Computed values

gas-phase reaction WCp(CO)2(NO) → W(CO)2(NO) + Cp by a collision-limit estimate on ωB97M(2)//PBE0-D3(BJ) (remark: not checked against measurements) → upper-limit estimate of log10(k_∞ / s⁻¹) at T = 200 °C -44.8, upper-limit estimate of log10(k_∞ / s⁻¹) at T = 300 °C -33.3, upper-limit estimate of log10(k_∞ / s⁻¹) at T = 400 °C -25.2
gas-phase reaction NbCl4 → NbCl3 + Cl by a collision-limit estimate on PBE0-D3(BJ) (remark: not checked against measurements) → upper-limit estimate of log10(k_∞ / s⁻¹) at T = 200 °C -27.1, upper-limit estimate of log10(k_∞ / s⁻¹) at T = 300 °C -19.4, upper-limit estimate of log10(k_∞ / s⁻¹) at T = 400 °C -14.0
gas-phase reaction LaCl2(NH2) → LaCl2 + NH2 by a collision-limit estimate on ωB97M-V//PBE0-D3(BJ) (remark: not checked against measurements) → upper-limit estimate of log10(k_∞ / s⁻¹) at T = 200 °C -29.4, upper-limit estimate of log10(k_∞ / s⁻¹) at T = 300 °C -21.2, upper-limit estimate of log10(k_∞ / s⁻¹) at T = 400 °C -15.5
gas-phase reaction AlH2(OEt) → AlH(OEt) + H by a collision-limit estimate on ωB97M-V//PBE0-D3(BJ) (remark: not checked against measurements) → upper-limit estimate of log10(k_∞ / s⁻¹) at T = 200 °C -23.0, upper-limit estimate of log10(k_∞ / s⁻¹) at T = 300 °C -16.1, upper-limit estimate of log10(k_∞ / s⁻¹) at T = 400 °C -11.2
gas-phase reaction AlCl2(OH) → AlCl(OH) + Cl by a collision-limit estimate on CCSD(T)//PBE0-D3(BJ) (remark: not checked against measurements) → upper-limit estimate of log10(k_∞ / s⁻¹) at T = 200 °C -36.8, upper-limit estimate of log10(k_∞ / s⁻¹) at T = 300 °C -27.5, upper-limit estimate of log10(k_∞ / s⁻¹) at T = 400 °C -20.9
gas-phase reaction Mo(cod)(CO)4 → Mo(CO)4 + cod, cod: 1,5-cyclooctadiene by a collision-limit estimate on PBE0-D3(BJ) (remark: not checked against measurements) → upper-limit estimate of log10(k_∞ / s⁻¹) at T = 200 °C -4.1, upper-limit estimate of log10(k_∞ / s⁻¹) at T = 300 °C 0.2, upper-limit estimate of log10(k_∞ / s⁻¹) at T = 400 °C 3.2
the gas-phase reaction MoOBr3 → MoOBr2 + Br by a collision-limit estimate on r²SCAN-D4//PBE0-D3(BJ) (remark: not checked against measurements) → upper-limit estimate of log10(k_∞ / s⁻¹) at T = 200 °C -15.6, upper-limit estimate of log10(k_∞ / s⁻¹) at T = 300 °C -10.0, upper-limit estimate of log10(k_∞ / s⁻¹) at T = 400 °C -6.1
gas-phase reaction Li(MeCp) → Li + MeCp by a collision-limit estimate on ωB97M(2)//PBE0-D3(BJ) (remark: not checked against measurements) → upper-limit estimate of log10(k_∞ / s⁻¹) at T = 200 °C -20.5, upper-limit estimate of log10(k_∞ / s⁻¹) at T = 300 °C -13.9, upper-limit estimate of log10(k_∞ / s⁻¹) at T = 400 °C -9.3
gas-phase reaction Mo(OiPr)6 → Mo(OiPr)5 + OiPr by a collision-limit estimate on ωB97M(2)//PBE0-D3(BJ) (remark: not checked against measurements) → upper-limit estimate of log10(k_∞ / s⁻¹) at T = 200 °C -4.8, upper-limit estimate of log10(k_∞ / s⁻¹) at T = 300 °C -0.3, upper-limit estimate of log10(k_∞ / s⁻¹) at T = 400 °C 2.9
gas-phase reaction [In(CF3)3]2 → 2 In(CF3)3 by a collision-limit estimate on ωB97M-V//PBE0-D3(BJ) (remark: not checked against measurements; the dimer is a loose pair) → upper-limit estimate of log10(k_∞ / s⁻¹) at T = 200 °C 12.8
the gas-phase reaction HfCl3(Me-amd) → HfCl2(Me-amd) + Cl, Me-amd: N,N'-dimethylacetamidinato by a collision-limit estimate on ωB97M-V//PBE0-D3(BJ) (remark: not checked against measurements) → upper-limit estimate of log10(k_∞ / s⁻¹) at T = 200 °C -39.6, upper-limit estimate of log10(k_∞ / s⁻¹) at T = 300 °C -29.8, upper-limit estimate of log10(k_∞ / s⁻¹) at T = 400 °C -23.0
gas-phase reaction YCp2(nPr) → YCp2 + nPr by a collision-limit estimate on ωB97M(2)//PBE0-D3(BJ) (remark: not checked against measurements) → upper-limit estimate of log10(k_∞ / s⁻¹) at T = 200 °C -10.7, upper-limit estimate of log10(k_∞ / s⁻¹) at T = 300 °C -5.3, upper-limit estimate of log10(k_∞ / s⁻¹) at T = 400 °C -1.5
gas-phase reaction ScI2 → ScI + I by a collision-limit estimate on CCSD(T)//PBE0-D3(BJ) (remark: not checked against measurements; a ground state's spin is unsure; the program warned about an electronic state) → upper-limit estimate of log10(k_∞ / s⁻¹) at T = 200 °C -21.9, upper-limit estimate of log10(k_∞ / s⁻¹) at T = 300 °C -15.5, upper-limit estimate of log10(k_∞ / s⁻¹) at T = 400 °C -11.0
the gas-phase reaction Mn(SiH3)(CO)5 → Mn(SiH3)(CO)4 + CO by a collision-limit estimate on r²SCAN-D4//PBE0-D3(BJ) (remark: not checked against measurements) → upper-limit estimate of log10(k_∞ / s⁻¹) at T = 200 °C -4.4, upper-limit estimate of log10(k_∞ / s⁻¹) at T = 300 °C -0.5, upper-limit estimate of log10(k_∞ / s⁻¹) at T = 400 °C 2.2
the gas-phase reaction SnMe3(OSiMe3) → SnMe3 + OSiMe3 by a collision-limit estimate on ωB97M-V//PBE0-D3(BJ) (remark: not checked against measurements) → upper-limit estimate of log10(k_∞ / s⁻¹) at T = 200 °C -27.3, upper-limit estimate of log10(k_∞ / s⁻¹) at T = 300 °C -19.1, upper-limit estimate of log10(k_∞ / s⁻¹) at T = 400 °C -13.4
gas-phase reaction AsI → As + I by a collision-limit estimate on r²SCAN-D4//PBE0-D3(BJ) (remark: not checked against measurements) → upper-limit estimate of log10(k_∞ / s⁻¹) at T = 200 °C -9.3, upper-limit estimate of log10(k_∞ / s⁻¹) at T = 300 °C -5.2, upper-limit estimate of log10(k_∞ / s⁻¹) at T = 400 °C -2.3